Computed values

Al substituting for Ge (site 3 of 7) in Ge₇C [Pm] (on 1 of 28 sublattice sites) was studied in r2SCAN, where its density of states within about 0.4 eV of the Fermi energy equals 0.111 states/eV per atom. Within PBEsol, Pd substituting for Co (8-fold site) in Ru₃Co₃Ni₂Al₄ [P2/m] (11.1% Pd doping) is found to have a density of states within about 0.4 eV of the Fermi energy of 0.962 states/eV per atom, a near-EF spin polarization of -8.52 %, a total spin magnetic moment of the cell of 5.362 μ_B and a maximum atom-resolved spin moment of 0.816 μ_B.